1. hcp Au (P63/mmc), (11-20) surface, 8.6 Å film: HSE (remark: doubtful: the k-mesh, or the interpolation on it, may be too coarse) work function 4.92 eV [experiment: Au (Fm-3m): work function = 5.1 eV (photoelectric)]